HSE06 on r2SCAN geometries run on amorphous InGaZnO₄ cooled from the melt at 3 K/ps, Zn atom (bonded to 4 O at 1.96 to 2.12 Å), defect-free, quenched sample 3 (remark: such values missed their lab check; a learned potential made the glass) finished: quadrupole coupling C_Q of ⁶⁷Zn = 26.0 MHz